With r2SCAN+rVV10, we obtain for a (1 3 1)-oriented orthorhombic Sn₇Ni₂Ca₃ surface (Cmmm) (spin polarization neglected) a surface energy of 0.85 J/m2.
Calculations on monoclinic YTlP₂Se₆ (P2₁) with r2SCAN yield a lattice thermal conductivity along a at 300 K by the Boltzmann equation in r2SCAN of 0.60 W/(m K), a lattice thermal conductivity along b at 300 K by the Boltzmann equation in r2SCAN of 0.63 W/(m K), a lattice thermal conductivity along c at 300 K by the Boltzmann equation in r2SCAN of 0.32 W/(m K), a free path beyond which half of the heat is carried at 300 K by the Boltzmann equation in r2SCAN of 21.7 nm, a mean lattice thermal conductivity with one isotope of each element at 300 K by the Boltzmann equation in r2SCAN of 0.52 W/(m K) and a share of the heat-carrying phonons' scattering that is by four-phonon collisions at 300 K by the Boltzmann equation in r2SCAN of 16.7 %.
With r2SCAN+U, with HSE06's ε∞, we obtain for Li2Al2CrSbO8 (Cm) a largest coupling of a longitudinal thickness vibration of 0.3 %, a largest longitudinal piezoelectric voltage coefficient of 16.1 mV m/N, a largest harvesting figure e31,f²/ε of 1.3 GPa and a largest coupling of a shear thickness vibration of 0.9 %.
Calculations on tetragonal SnGaNi₁₄ (P4/mmm) with r2SCAN yield a volume of 11.2 Å³/atom.
Calculations on Ti3B4 (Immm) with time-dependent r2SCAN yield a main peak of electron energy loss by TDDFT of 22.5 eV.
With Boltzmann equation in r2SCAN, with Cd's mass set to 24.3, we obtain for trigonal ordered Mg₀.₈Cd₀.₂Te (P3m1) (temperature: 300, mass of: Cd, mass: 24.3) a share of the heat-carrying phonons' scattering that is by four-phonon collisions at 300 K by the Boltzmann equation in r2SCAN, with one element's mass changed of 18.0 %, a free path beyond which half of the heat is carried at 300 K by the Boltzmann equation in r2SCAN, with one element's mass changed of 132.5 nm, a lattice thermal conductivity along a at 300 K by the Boltzmann equation in r2SCAN, with one element's mass changed of 10.68 W/(m K), a lattice thermal conductivity along b at 300 K by the Boltzmann equation in r2SCAN, with one element's mass changed of 10.68 W/(m K) and a lattice thermal conductivity along c at 300 K by the Boltzmann equation in r2SCAN, with one element's mass changed of 9.59 W/(m K).
Calculations on monoclinic CdCu₂SiSe₃S (Cm) with r2SCAN yield an electronic permittivity of 7.99, a lowest optical vibration at Γ of 50 cm⁻¹, a highest vibration at Γ, with the longitudinal shift of 482 cm⁻¹ and a polar coupling factor 1/ε∞ − 1/ε0 of 0.0321.
Calculations on hexagonal Sn₃BaO₄ (P-62c) with HSE06 yield a calculated least direct gap of 2.52 eV.